First-principles data

elementary step CCHCHC(C)CHC* + * → CCHCHCCHC* + C* on Ru(0001); optB88-vdW//rev-vdW-DF2 (remark: the same calculation in rev-vdW-DF2 missed its lab check); activation barrier relative to the adsorbed reactant 0.90 eV